Simulation summary

A Zn atom (bonded to 4 O at 1.89 to 2.02 Å) in low-density amorphous InGaZnO₄ (5.53 g/cm³) (defect-free, quenched sample 8) was studied in r2SCAN meta-GGA (remark: such values missed their lab check; a learned potential made the glass), where its ⁶⁷Zn quadrupolar coupling constant C_Q equals -20.8 MHz and its quadrupolar asymmetry parameter η_Q equals 0.43.

A Zn atom (with a share of the trapped electrons; neighbours O at 1.98, 2.01 and 2.01 Å; nearest metal Zn at 2.45 Å; 2.57 Å from the defect) at interstitial H (charge -1; as a hydroxyl; nearest metals Zn at 2.3 Å, Zn at 2.5 Å, Zn at 2.6 Å, In at 2.7 Å and Zn at 3.0 Å) in amorphous indium-zinc oxide (1:3 In:Zn) was studied in LAK on r²SCAN geometries (remark: such values missed their lab check; a learned potential made the glass; it may ionize in a larger cell; metals trap two of the electrons, and in HSE06 such forms are almost never as stable as charge +1), where its ⁶⁷Zn quadrupolar coupling constant C_Q equals -12.4 MHz and its quadrupolar asymmetry parameter η_Q equals 0.53.

A Zn atom (bonded to 4 O; 3.60 Å from the defect) at an O vacancy holding one H (charge +1; as H on metal; the missing O was bonded to 2 In and 2 Zn; nearest metals In at 1.9 Å, Zn at 2.5 Å, In at 2.6 Å, Zn at 3.0 Å and Zn at 3.4 Å) in amorphous In-Ga-Zn oxide (In:Ga:Zn = 1:1:2) was studied in LAK on r²SCAN geometries (remark: such values missed their lab check; a learned potential made the glass), where its ⁶⁷Zn quadrupolar coupling constant C_Q equals 20.3 MHz.

A Zn atom (bonded to 4 O at 1.92 to 2.02 Å) in amorphous gallium-zinc oxide (1:1 Ga:Zn) (defect-free, quenched sample 1) was studied in r2SCAN meta-GGA (remark: such values missed their lab check; a learned potential made the glass), where its ⁶⁷Zn quadrupolar coupling constant C_Q equals 11.0 MHz and its quadrupolar asymmetry parameter η_Q equals 0.36.

A Zn atom (bonded to 4 O at 1.85 to 2.05 Å) in amorphous indium gallium zinc oxide with an atomic ratio of In:Ga:Zn = 1:3:2 (defect-free, quenched sample 1) was studied in r²SCAN with semicore states (remark: such values missed their lab check; a learned potential made the glass), where its ⁶⁷Zn quadrupolar coupling constant C_Q equals -28.8 MHz.